Simulation summary

| Compound | Symmetry | System | measured | Functional | Remark | Computed band gap [eV] |
|---|---|---|---|---|---|---|
| ordered Hg0.8Zn0.2S | I-4m2 | - | - | HSE | - | 0.8 |
| lithium iron iodide LiFeI4 | I-4 | - | - | HSE | not the ground state | 2.3 |
| ordered Hg0.5Zn0.5Se0.75Te0.25 | Cm | biaxially strained by -2.4% in the (001) plane | - | GGA-PBEsol | - | 0.0 |
| Ga2AlB3N2P4 | Cm | - | - | HSE | - | 1.0 |
| SrMg2AsSb | P3m1 | lattice parameters set to CaMg2AsSb values | - | HSE | - | 1.5 |
| B-type Sc2O3 | - | - | Sc2O3 (Ia-3): band gap 5.7 eV | rMS-RPBEl | - | 3.9 |
| CdAlGaSe3Te | P1 | +3% biaxial strain in the (100) plane, other dimensions held | - | HSE | - | 2.4 |
| Sc-Ru-Ag compound Sc2RuAg2 | I4/mmm | - | - | HSE | - | 0.0 |
| CuCo5 | P-62m | - | - | WC | - | 0.0 |
| BeZn2STe2 | P63mc | biaxially strained by +3% in the (11-20) plane, cell otherwise fixed | - | HSE12s | - | 1.3 |
| zirconium tin selenide ZrSnSe4 | P2/m | - | - | r²SCAN+D3(BJ) | - | 0.0 |
| ordered Cd0.2Zn0.8S0.8Se0.2 | R3m | - | - | optB88-vdW+U | - | 0.8 |
| Zn-Al compound Zn3Al | Imm2 | - | - | HSE | - | 0.0 |
| Al4CN2O | I-42m | 12 GPa | - | DD-r²SCANH | - | 3.8 |
| lanthanum platinum copper carbide La2PtCuC | P4/mmm | - | - | r²SCAN | - | 0.0 |
| Ni6SiGa | P4/mmm | - | - | HISS | - | 0.0 |